Relaxed structures from a DFT study of these cases:
- a bilayer of WSSe (Se-W-S from the bottom) on WSSe (S-W-Se from the bottom) in AbA BcB stacking; under a vertical pressure of 1 GPa, sites lettered from the bottom, anions in capitals
- a bilayer of WSSe (Se-W-S from the bottom) on WSSe (S-W-Se from the bottom) midway between AbA BcB and AbA CaC stacking; under a vertical pressure of 1 GPa, sites lettered from the bottom, anions in capitals
- a bilayer of WSSe (Se-W-S from the bottom) on WSSe (S-W-Se from the bottom) in AbA AbA stacking; under a vertical pressure of 1 GPa, sites lettered from the bottom, anions in capitals
- a bilayer of WSSe (Se-W-S from the bottom) on WSSe (S-W-Se from the bottom) sliding from AbA BcB to AbA CaC stacking; under a vertical pressure of 1 GPa, sites lettered from the bottom, anions in capitals
- a bilayer of WSSe (Se-W-S from the bottom) on WSSe (S-W-Se from the bottom) with its upper layer shifted 1/6 of the cell's long diagonal from AbA AbA stacking; under a vertical pressure of 1 GPa, sites lettered from the bottom, anions in capitals
- a bilayer of WSSe (Se-W-S from the bottom) on WSSe (S-W-Se from the bottom) with its upper layer shifted 5/12 of the cell's long diagonal from AbA AbA stacking; under a vertical pressure of 1 GPa, sites lettered from the bottom, anions in capitals

They can include metastable forms, forms that only their symmetry keeps from distorting, and reference structures, such as a clean host or a free molecule. Many lattices were held, and may come from another functional.

A free-standing sheet (2 S, 2 Se and 2 W atoms), relaxed in r2SCAN+rVV10 under a vertical pressure of 1 GPa:
6
Lattice="2.803 -1.6183 0 2.803 1.6183 0 0 0 24" pbc="T T F"
S 0 0 6.907
W 1.869 0 8.436
Se 0 0 10.135
Se 0 0 13.865
W 1.869 0 15.564
S 0 0 17.093

A free-standing sheet (2 S, 2 Se and 2 W atoms), relaxed in r2SCAN+rVV10 with the layers' lateral shift held under a vertical pressure of 1 GPa:
6
Lattice="2.803 -1.6183 0 2.803 1.6183 0 0 0 24" pbc="T T F"
S 0.003 0 7.018
W 1.869 0 8.547
Se 5.602 0 10.246
Se 0.938 0 13.754
W 2.803 0 15.453
S 0.931 0 16.982

A free-standing sheet (2 S, 2 Se and 2 W atoms), relaxed in r2SCAN+rVV10 under a vertical pressure of 1 GPa:
6
Lattice="2.803 -1.6183 0 2.803 1.6183 0 0 0 24" pbc="T T F"
S 0 0 7.17
W 1.869 0 8.699
Se 0 0 10.398
Se 1.869 0 13.602
W 3.737 0 15.301
S 1.869 0 16.83

A free-standing sheet (2 S, 2 Se and 2 W atoms), relaxed in r2SCAN+rVV10 with the layers' lateral shift held under a vertical pressure of 1 GPa:
6
Lattice="2.803 -1.6183 0 2.803 1.6183 0 0 0 24" pbc="T T F"
S 5.605 0 7.144
W 1.869 0 8.673
Se 0.002 0 10.372
Se 2.335 0 13.628
W 4.205 0 15.327
S 2.337 0 16.856

A free-standing sheet (2 S, 2 Se and 2 W atoms), relaxed in r2SCAN+rVV10 with the layers' lateral shift held under a vertical pressure of 1 GPa:
6
Lattice="2.803 -1.6183 0 2.803 1.6183 0 0 0 24" pbc="T T F"
S 0 0 7.124
W 1.869 0 8.653
Se 0 0 10.352
Se 2.803 0 13.648
W 4.672 0 15.347
S 2.803 0 16.876

A free-standing sheet (2 S, 2 Se and 2 W atoms), relaxed in rev-vdW-DF2 under a vertical pressure of 1 GPa:
6
Lattice="2.8004 -1.6168 0 2.8004 1.6168 0 0 0 24" pbc="T T F"
S 0 0 6.907
W 1.867 0 8.449
Se 0 0 10.168
Se 0 0 13.832
W 1.867 0 15.551
S 0 0 17.093

A free-standing sheet (2 S, 2 Se and 2 W atoms), relaxed in rev-vdW-DF2 with the layers' lateral shift held under a vertical pressure of 1 GPa:
6
Lattice="2.8004 -1.6168 0 2.8004 1.6168 0 0 0 24" pbc="T T F"
S 0.003 0 7.019
W 1.867 0 8.56
Se 5.597 0 10.28
Se 0.937 0 13.72
W 2.8 0 15.44
S 0.93 0 16.981

A free-standing sheet (2 S, 2 Se and 2 W atoms), relaxed in rev-vdW-DF2 under a vertical pressure of 1 GPa:
6
Lattice="2.8004 -1.6168 0 2.8004 1.6168 0 0 0 24" pbc="T T F"
S 0 0 7.182
W 1.867 0 8.723
Se 0 0 10.443
Se 1.867 0 13.558
W 3.734 0 15.276
S 1.867 0 16.818

A free-standing sheet (2 S, 2 Se and 2 W atoms), relaxed in rev-vdW-DF2 with the layers' lateral shift held under a vertical pressure of 1 GPa:
6
Lattice="2.8004 -1.6168 0 2.8004 1.6168 0 0 0 24" pbc="T T F"
S 5.599 0 7.152
W 1.867 0 8.694
Se 0.002 0 10.413
Se 2.332 0 13.587
W 4.201 0 15.306
S 2.335 0 16.848

A free-standing sheet (2 S, 2 Se and 2 W atoms), relaxed in rev-vdW-DF2 with the layers' lateral shift held under a vertical pressure of 1 GPa:
6
Lattice="2.8004 -1.6168 0 2.8004 1.6168 0 0 0 24" pbc="T T F"
S 0 0 7.129
W 1.867 0 8.671
Se 0 0 10.39
Se 2.801 0 13.61
W 4.667 0 15.329
S 2.8 0 16.871

A free-standing sheet (2 S, 2 Se and 2 W atoms), relaxed in optB86b-vdW under a vertical pressure of 1 GPa:
6
Lattice="2.7986 -1.6158 0 2.7986 1.6158 0 0 0 24" pbc="T T F"
S 0 0 6.904
W 1.866 0 8.446
Se 0 0 10.166
Se 0 0 13.834
W 1.866 0 15.554
S 0 0 17.096

A free-standing sheet (2 S, 2 Se and 2 W atoms), relaxed in optB86b-vdW with the layers' lateral shift held under a vertical pressure of 1 GPa:
6
Lattice="2.7986 -1.6158 0 2.7986 1.6158 0 0 0 24" pbc="T T F"
S 0.003 0 7.012
W 1.866 0 8.555
Se 5.593 0 10.274
Se 0.936 0 13.726
W 2.798 0 15.445
S 0.93 0 16.988

A free-standing sheet (2 S, 2 Se and 2 W atoms), relaxed in optB86b-vdW under a vertical pressure of 1 GPa:
6
Lattice="2.7986 -1.6158 0 2.7986 1.6158 0 0 0 24" pbc="T T F"
S 0 0 7.175
W 1.866 0 8.718
Se 0 0 10.438
Se 1.866 0 13.563
W 3.731 0 15.281
S 1.866 0 16.824

A free-standing sheet (2 S, 2 Se and 2 W atoms), relaxed in optB86b-vdW with the layers' lateral shift held under a vertical pressure of 1 GPa:
6
Lattice="2.7986 -1.6158 0 2.7986 1.6158 0 0 0 24" pbc="T T F"
S 5.595 0 7.146
W 1.866 0 8.688
Se 0.002 0 10.408
Se 2.331 0 13.592
W 4.198 0 15.311
S 2.333 0 16.854

A free-standing sheet (2 S, 2 Se and 2 W atoms), relaxed in optB86b-vdW with the layers' lateral shift held under a vertical pressure of 1 GPa:
6
Lattice="2.7986 -1.6158 0 2.7986 1.6158 0 0 0 24" pbc="T T F"
S 0 0 7.122
W 1.866 0 8.665
Se 0 0 10.384
Se 2.799 0 13.616
W 4.664 0 15.335
S 2.798 0 16.878

A free-standing sheet (2 S, 2 Se and 2 W atoms), relaxed in LDA under a vertical pressure of 1 GPa:
6
Lattice="2.7634 -1.5954 0 2.7634 1.5954 0 0 0 24" pbc="T T F"
S 0 0 6.943
W 1.842 0 8.471
Se 0 0 10.174
Se 0 0 13.826
W 1.842 0 15.529
S 0 0 17.057

A free-standing sheet (2 S, 2 Se and 2 W atoms), relaxed in LDA with the layers' lateral shift held under a vertical pressure of 1 GPa:
6
Lattice="2.7634 -1.5954 0 2.7634 1.5954 0 0 0 24" pbc="T T F"
S 0.003 0 7.066
W 1.843 0 8.594
Se 5.523 0 10.298
Se 0.924 0 13.702
W 2.763 0 15.406
S 0.918 0 16.934

A free-standing sheet (2 S, 2 Se and 2 W atoms), relaxed in LDA under a vertical pressure of 1 GPa:
6
Lattice="2.7634 -1.5954 0 2.7634 1.5954 0 0 0 24" pbc="T T F"
S 0 0 7.259
W 1.842 0 8.786
Se 0 0 10.492
Se 1.842 0 13.51
W 3.685 0 15.213
S 1.842 0 16.741

A free-standing sheet (2 S, 2 Se and 2 W atoms), relaxed in LDA with the layers' lateral shift held under a vertical pressure of 1 GPa:
6
Lattice="2.7634 -1.5954 0 2.7634 1.5954 0 0 0 24" pbc="T T F"
S 5.525 0 7.224
W 1.842 0 8.751
Se 0.002 0 10.456
Se 2.302 0 13.544
W 4.145 0 15.248
S 2.304 0 16.776

A free-standing sheet (2 S, 2 Se and 2 W atoms), relaxed in LDA with the layers' lateral shift held under a vertical pressure of 1 GPa:
6
Lattice="2.7634 -1.5954 0 2.7634 1.5954 0 0 0 24" pbc="T T F"
S 0 0 7.196
W 1.842 0 8.724
Se 0.001 0 10.428
Se 2.764 0 13.572
W 4.606 0 15.276
S 2.763 0 16.804

A free-standing sheet (2 S, 2 Se and 2 W atoms), relaxed in r2SCAN+rVV10 with the layers' lateral shift held under a vertical pressure of 1 GPa:
6
Lattice="2.803 -1.6183 0 2.803 1.6183 0 0 0 24" pbc="T T F"
S 2.803 1.615 7.081
W 1.869 -0.001 8.61
Se 2.803 -1.614 10.309
Se 2.803 0.4 13.691
W 4.672 0.405 15.39
S 2.803 0.408 16.919
